Formula & Symmetry & Theory & Energy of formation [eV/atom] \\
\hline
Rb$_2$HgTiS$_4$ & Fddd, orthorhombic & r²SCAN+rVV10 & -1.22 \\